compound & system & method & remark & quadrupole coupling C_Q of ⁶⁷Zn [MHz] \\
\hline
a-InGaZnO (In:Ga:Zn = 1:1:4) & Zn atom (bonded to 5 O; 3.68 Å from the defect) at an O vacancy holding two H (charge +2; as one H on metal and a hydroxyl; the missing O was bonded to 1 In, 1 Ga and 2 Zn; nearest metals Ga at 1.9 Å, Zn at 2.0 Å, In at 2.6 Å, Ga at 3.3 Å and Zn at 3.5 Å) & LAK on r2SCAN geometries & such values missed their lab check; a learned potential made the glass; the structure isn't a minimum in HSE06 & 14.9 \\